Simulation summary

Compound, Case, Theory, Result
H-terminated Si(111), "reaction Ge2H6(g) + H* → GeH3* + GeH4(g) (exchange with a surface group; the molecule's Ge atom gives one of its own H atoms to the leaving group, and takes the surface's) at a surface Si atom, 1.15 nm² supercell", r²SCAN+rVV10, "d_Ge-Si (new bond, final state) 2.38 Å; d_Ge-H (new bond, final state) 1.53 Å"
"otherwise H-covered Si(001)-2×1, with one Ge atom just under the site", "reaction Ge2H6(g) → GeH3* + GeH3* (dissociative adsorption) at the two atoms of one dimer (bare Si and bare Si), 2.36 nm² cell", r²SCAN+rVV10, length of the shorter of the two newly formed Ge–Si bonds in the product 2.37 Å; bond length d_Ge–Si in the reaction product (longer of two new bonds) 2.37 Å